Simulation summary

1. MnReIr8 [P4/m]: WC density of states within about 0.4 eV of the Fermi level 0.896 states/eV per atom, spin polarisation near the Fermi level -0.95 %, largest spin moment on one atom 2.808 μB
2. SrCaSi [F-43m], (110) surface, 10.4 Å film: r2SCAN ionization energy 3.11 eV